crystal & space group & case & theory & work function [eV] \\
\hline
tin bismuth arsenide (Sn$_{3}$BiAs$_{4}$) & Cmmm, no. 65 & (110) surface plane, SnBi-terminated, with 2 As beneath & r2SCAN+rVV10 & 4.23 \\
thulium copper silicide (TmCuSi) & P6$_{3}$/mmc, no. 194 & (0001) surface plane, Tm-terminated, with CuSi beneath & r2SCAN meta-GGA & 3.38 \\
iron boride (Fe$_{3}$B$_{2}$) & P4/mbm, no. 127 & (100) surface plane, terminated by a half-occupied layer of Fe, with B beneath & r2SCAN meta-GGA & 4.33 \\
Ge1 P4 Sn1 Zn2(101) slab & I$\bar{4}$, no. 82 & Zn-terminated, with P beneath & r2SCAN meta-GGA & 5.05 \\
lanthanum iridium oxide (LaIrO$_{3}$) & Pnma, no. 62 & (001) surface plane, terminated by 2 O, with O beneath & r2SCAN meta-GGA & 4.64 \\
intermetallic ScMg$_{3}$Au$_{2}$(011) slab & Pmc2$_{1}$, no. 26 & Mg-terminated, with Au beneath & r2SCAN meta-GGA & 3.63 \\
intermetallic La$_{2}$PdGa$_{10}$(101) slab & I4/mmm, no. 139 & terminated by a half-occupied layer of La, with Ga beneath & r2SCAN meta-GGA & 3.57 \\
Be1 Ge2 N4 Zn1(101) slab & I$\bar{4}$, no. 82 & terminated by a half-occupied layer of Zn, with N beneath & r2SCAN meta-GGA & 5.37 \\
ScAl3 & P63/mmc & (0001) surface, ending in ScAl3 over ScAl3 & r2SCAN meta-GGA & 4.35 \\
intermetallic Mg$_{3}$TaRh$_{4}$(011) slab & Pmmm, no. 47 & terminated by a half-occupied layer of MgRh, with MgRh and TaRh beneath & r2SCAN meta-GGA & 3.71 \\
intermetallic TiTaMoGa(101) slab & P4mm, no. 99 & Mo-terminated, with Ta beneath & r2SCAN meta-GGA & 3.98 \\
intermetallic Mg$_{3}$Sn(10$\bar{1}$1) slab & P6$_{3}$/mmc, no. 194 & MgSn-terminated, with 2 Mg beneath & r2SCAN meta-GGA & 3.80 \\